Computed values

SnSi₇ (No. 215) was studied in PET-MAD-S 1.6 (machine-learned potential), where its mean lattice thermal conductivity at 300 K equals 43.51 W/(m K) and its mean lattice thermal conductivity at 300 K with a single isotope of each element equals 48.13 W/(m K).
Within DFT-r2SCAN, ScHf₃Zr (No. 8) is found to have a density of states within about 0.4 eV of the Fermi level of 1.339 states/eV per atom, a highest zone-centre vibration of the computed cell of 201.2 cm⁻¹ and an energy of mixing from ScZr4 and ScHf4 in the I4/m structure of 0.290 meV/atom.
Within GFN1-xTB (tight binding), Sn₅Si₃ (No. 8) is found to have a volume of 29 Å³/atom.
NiAs-type scandium monotelluride ([112̄0] axis strained by +3%, remaining dimensions unchanged) was studied in optB86b-vdW, where its density of states within about 0.2 eV of the Fermi level equals 0.907 states/eV per atom.